CaS2O6 in R3 | HSE | calculated Eg^dir: 7.44 eV | calculated E_gap with SO coupling: 7.17 eV
silver trifluoride (AgF3) in P6122 | r²SCAN | electron effective mass m*: 1.60 mₑ
VNi2Pt2 in C2/m | r²SCAN | real part of the relative permittivity at 633 nm: -9.3 | imaginary part of the dielectric function at 633 nm: 40
Ba2AgZn in P4/mmm | r²SCAN | unscreened plasma frequency: 4.73 eV | r.m.s. Fermi speed: 5.51 ×10⁵ m/s | resistivity–mean free path product (ρλ): 12.7 ×10⁻¹⁶ Ω m² | ωp,min: 4.67 eV | largest intraband plasma frequency: 4.76 eV | ρλ product along the best axis: 12.5 ×10⁻¹⁶ Ω m²
ScTi2NbN4 in P2/m | r²SCAN (remark: metallic, and in good metals electrons carry most of the heat) | Pugh ratio (K/G): 1.56 | longitudinal speed of sound: 9.41 km/s | shear-wave speed cs: 5.54 km/s | average elastic wave velocity vm: 6.14 km/s | Debye temperature: 843 K | minimum lattice thermal conductivity: 2.4 W/m·K
Cs2BaCeSe4 in P2/m | r2SCAN+rVV10 shifted to the HSE06 gap | static refractive index n(0): 2.28 | optical permittivity ε_opt: 5.20 | index of refraction n for 589 nm light: 2.72 | static electronic birefringence: 0.190 | optical birefringence at 589 nm: 0.466 | energy at which direct absorption first reaches 1 per micrometre: 1.89 eV
Dy2CF2 in P-3m1 | r²SCAN | average volume per atom: 15 Å³ per atom
YRhSi3 in I4mm | r²SCAN | DOS at the Fermi level: 0.29 per eV per atom
CoIn2GeO6 in R3 | r2SCAN+U | shear modulus μ: 72.2 GPa | elastic modulus: 190 GPa | Poisson ratio: 0.32 | calculated density: 6.81 g/cm3 | bulk modulus (K): 167 GPa | universal anisotropy factor AU: 0.38
Rb3Bi2NpSe6 in C2/m | r2SCAN+rVV10 | formation energy relative to the convex hull: 0.0 meV/atom | cohesive energy: 3.60 eV per atom | calculated density: 6.03 g/cm3 | formation energy E_f calculated with spin–orbit coupling (SOC): -1.142 eV per atom
Ba5Au6 in Cmmm | r²SCAN | interband contribution to ε2 at 0.5 eV: 31 | interband contribution to ε2 at 0.75 eV: 18 | interband contribution to ε2 at 1 eV: 16 | interband contribution to ε2 at 1.25 eV: 15 | interband contribution to ε2 at 1.5 eV: 18 | interband contribution to ε2 at 2 eV: 8.0
Cs2MgNp2S6 in C2/m | r2SCAN+rVV10 | hole effective mass along the b axis: 12 mₑ | hole mass 7° off the a-axis: 29 mₑ